Computed values

According to r²SCAN+U, orthorhombic MnVO$_4$ (space group Imma) (absolute temperature 300 K) has a frequency below which heat is carried in 100 nm grains (50%) of 135 cm-1 and a frequency below which heat is carried in 100 nm grains (90%) of 372 cm-1. According to r²SCAN+U, monoclinic CoTeO$_4$ (space group P2$_1$/c) (absolute temperature 300 K) has a frequency below which heat is carried in 100 nm grains (50%) of 112 cm-1 and a frequency below which heat is carried in 100 nm grains (90%) of 229 cm-1. According to DFT (r2SCAN), orthorhombic CoSbS (space group Pbca) (absolute temperature 300 K) has a frequency below which heat is carried in 100 nm grains (50%) of 86 cm-1 and a frequency below which heat is carried in 100 nm grains (90%) of 159 cm-1. At the r²SCAN+rVV10 level, tetragonal CuIn$_4$AlSe$_8$ (space group P$\bar{4}$2m) (absolute temperature 600 K) shows a frequency below which heat is carried in 100 nm grains (50%) of 34 cm-1 and a frequency below which heat is carried in 100 nm grains (90%) of 66 cm-1. At the DFT (r2SCAN) level, Na2CeCdO4 (space group P2/m) (at 300 K) shows a frequency below which heat is carried in 100 nm grains (50%) of 76 cm-1 and a frequency below which heat is carried in 100 nm grains (90%) of 264 cm-1. According to DFT (r2SCAN), monoclinic ZnSeF (space group C2) (absolute temperature 300 K) has a frequency below which heat is carried in 100 nm grains (50%) of 37 cm-1 and a frequency below which heat is carried in 100 nm grains (90%) of 87 cm-1. At the r²SCAN+rVV10 level, tetragonal Mg$_4$Te$_3$Se (space group P$\bar{4}$m2) (absolute temperature 300 K) shows a frequency below which heat is carried in 100 nm grains (50%) of 53 cm-1 and a frequency below which heat is carried in 100 nm grains (90%) of 91 cm-1. At the DFT (r2SCAN) level, scheelite-type AgTcO$_4$ (absolute temperature 300 K) shows a frequency below which heat is carried in 100 nm grains (50%) of 61 cm-1 and a frequency below which heat is carried in 100 nm grains (90%) of 358 cm-1. According to DFT (r2SCAN), rhombohedral Ag$_2$TiTeO$_6$ (space group R3) (absolute temperature 300 K) has a frequency below which heat is carried in 100 nm grains (50%) of 58 cm-1 and a frequency below which heat is carried in 100 nm grains (90%) of 311 cm-1. At the r²SCAN+rVV10 level, RbSc5Te8 (space group C2/m) (at 600 K) shows a frequency below which heat is carried in 100 nm grains (50%) of 49 cm-1 and a frequency below which heat is carried in 100 nm grains (90%) of 197 cm-1. At the DFT (r2SCAN) level, orthorhombic RuN$_2$ (space group Pnnm) (absolute temperature 300 K) shows a frequency below which heat is carried in 100 nm grains (50%) of 146 cm-1 and a frequency below which heat is carried in 100 nm grains (90%) of 311 cm-1. According to DFT (r2SCAN), SrMnSbF (space group P4/nmm) (at 300 K) has a frequency below which heat is carried in 100 nm grains (50%) of 62 cm-1 and a frequency below which heat is carried in 100 nm grains (90%) of 164 cm-1. According to DFT (r2SCAN), rhombohedral Sr$_2$BiIn$_3$O$_8$ (space group R3m) (absolute temperature 600 K) has a frequency below which heat is carried in 100 nm grains (50%) of 44 cm-1 and a frequency below which heat is carried in 100 nm grains (90%) of 157 cm-1. According to DFT (r2SCAN), Y4Al2O9 (space group P21/c) (at 300 K) has a frequency below which heat is carried in 100 nm grains (50%) of 67 cm-1 and a frequency below which heat is carried in 100 nm grains (90%) of 291 cm-1. According to DFT (r2SCAN), BaTiN2 (space group P4/nmm) (at 600 K) has a frequency below which heat is carried in 100 nm grains (50%) of 97 cm-1 and a frequency below which heat is carried in 100 nm grains (90%) of 488 cm-1. At the DFT (r2SCAN) level, tetragonal CdP$_2$ (space group I4$_1$22) (absolute temperature 300 K) shows a frequency below which heat is carried in 100 nm grains (50%) of 57 cm-1 and a frequency below which heat is carried in 100 nm grains (90%) of 142 cm-1.